{"formula": "PbSn3Ge4", "sg": "Amm2", "xc": "SevenNet-0 (machine-learned potential)", "enthalpy of formation [eV per atom]": 0.09}
{"formula": "WVSeTe₃", "sg": "P3m1", "xc": "LDA", "remark": "doubtful: it includes the strain energy of another functional's geometry", "enthalpy of formation [eV per atom]": -0.29}
{"formula": "Hf₂CrN₃ (hafnium chromium nitride)", "sg": "C2/m", "case": "ordered variant in C2/m", "xc": "LDA", "remark": "doubtful: it includes the strain energy of another functional's geometry", "enthalpy of formation [eV per atom]": -1.61}
{"formula": "LiMnPO₄ (lithium manganese phosphate)", "sg": "P4̄2c", "xc": "revPBE", "enthalpy of formation [eV per atom]": -1.99}
{"formula": "AlVS4", "sg": "I-4", "xc": "PBEsol", "enthalpy of formation [eV per atom]": -0.73}
{"formula": "AlGaAs₂ (aluminum gallium arsenide)", "sg": "Cm", "case": "ordering with Cm symmetry, 44% of pairs unlike", "xc": "PBEsol+D3(BJ)", "remark": "doubtful: it includes the strain energy of another functional's geometry", "enthalpy of formation [eV per atom]": -0.32}
{"formula": "Hf₃NbN₄ (hafnium niobium nitride)", "sg": "Pm3̄m", "xc": "r2SCAN", "enthalpy of formation [eV per atom]": -1.78}
{"formula": "Pd₂NiPtGe₄ (palladium nickel platinum germanide)", "sg": "Pm", "xc": "TPSS", "remark": "doubtful: it includes the strain energy of another functional's geometry", "enthalpy of formation [eV per atom]": -0.42}